Computed values

Crystal & Symmetry & Theory & Result \\
\hline
Ba4Pd & C2/c & r2SCAN+rVV10 & barium 5p occupation number per atom 6.0; barycentre of the filled part of the Ba 5p band referenced to the Fermi energy -14.56 eV; palladium 4d occupation number per atom 9.7; barycentre of the filled part of the Pd 4d band referenced to the Fermi energy -3.15 eV \\
Y6GeTe2Se3 & C2/m, No. 12 & DFT-HSE06 & calculated Eg^SOC 0.00 eV \\
Hf2FeCoIr2Al2 & P-4m2 & DFT-r2SCAN & maximum spin moment within an atomic sphere 1.41 μ_B \\
GaPtMnTi & F-43m, No. 216 & DFT-r2SCAN & 3d-projected local density of states at the Fermi level per eV per titanium atom 1.04; 3d-projected local density of states at the Fermi level per eV per manganese atom 0.92; 5d-projected local density of states at the Fermi level per eV per platinum atom 0.34; 4s-projected local density of states at the Fermi level per eV per gallium atom 0.034; 4p-projected local density of states at the Fermi level per eV per gallium atom 0.18 \\
MnPo2O6 & P2_1/c, No. 14 & r2SCAN+U & electron effective mass mn* (density of states) 0.71 m₀; effective conduction band density of states (300 K) 1.5e+19 cm⁻³; gap to the next-higher conduction band in the same spin channel 0.51 eV; opposite-spin CB edge relative to the overall CB minimum 0.24 eV; hole effective mass mp* 2.7 m₀; hole density-of-states effective mass 2.8 m₀ \\
Sc2Ag2GeO6 & C2/m, No. 12 & DFT-r2SCAN & elastic stiffness C46 1.0 GPa \\
La8Bi3Sb3 & C2 & r2SCAN+rVV10 & bismuth 6p occupation number per atom 3.6; barycentre of the filled part of the Bi 6p band referenced to the Fermi energy -2.46 eV; antimony 5s occupation number per atom 1.5; barycentre of the filled part of the Sb 5s band referenced to the Fermi energy -9.32 eV; antimony 5p occupation number per atom 3.6; barycentre of the filled part of the Sb 5p band referenced to the Fermi energy -2.60 eV \\
NbSn6OF15 & Cc, No. 9 & DFT-r2SCAN & me* along b 20 m₀ \\